DFT results

Within rev-vdW-DF2, the reaction Al(CH3)3* → Al(CH3)2* + CH3* on Rh(111) precovered with 1.3 hfac per nm² (1.57 nm² cell, hfac: hexafluoroacetylacetonate) (remark: this method missed its lab check on clean surfaces' barriers) is found to have an ETS relative to the gas-phase reactant of -2.26 eV. Within RPBE//rev-vdW-DF2, the reaction MoO2(acac)2* → MoO2(CH3C(O)CC(CH3)O)(acac)* + H* on Mo(110) precovered with 4.6 H per nm² (1.75 nm² cell, acac: acetylacetonate) is found to have an ETS relative to the gas-phase reactant of -1.83 eV and a transition-state destabilization relative to the clean surface, both energies referenced to the gas (positive = less stable) of 0.21 eV. Ru(acac)3* → Ru(acac)2* + acac* on Zn-precovered Ru(0001) (15.7 Zn/nm²) (1.59 nm² cell, acac: acetylacetonate) was studied in RPBE//rev-vdW-DF2 (remark: DFT didn't follow the whole path), where its ETS relative to the gas-phase reactant equals 2.90 eV. the reaction AlH3(N(CH3)3)* → AlH3* + N(CH3)3* on Ir(111) precovered with 1.9 hfac per nm² (1.61 nm² cell, hfac: hexafluoroacetylacetonate) was studied in rev-vdW-DF2 (remark: this method missed its lab check on clean surfaces' barriers; the barrier may be too high, as the path starts above the reactants' lowest state; only an estimate, as no saddle converged; further bonds break past the saddle), where its ETS relative to the gas-phase reactant equals -2.56 eV. Within optB88-vdW//rev-vdW-DF2, the reaction Ni(tmeda)Cl2* → NiCl2* + tmeda* on Ni/Si-terminated NiSi(111) precovered with 5.2 Cl per nm² (1.54 nm² cell, tmeda: tetramethylethylenediamine) (remark: the same calculation in rev-vdW-DF2 missed its lab check on clean surfaces' barriers; the layer rearranges into a higher form than its reference, and a lower one may exist; the search may have missed a lower arrangement of the layer; the path may rise further; any barrier to entering the layer is left out; only an estimate, as no saddle converged) is found to have an ETS relative to the gas-phase reactant of -1.24 eV. Within RPBE//rev-vdW-DF2, the reaction MoH2Cp2* → MoH2(Cp)* + (Cp)* on Si-terminated tetragonal MoSi2(112) precovered with 3.6 N(CH3)2 per nm² (1.65 nm² cell) (remark: a lower path may have been missed; DFT didn't follow the whole path) is found to have an ETS relative to the gas-phase reactant of 3.96 eV.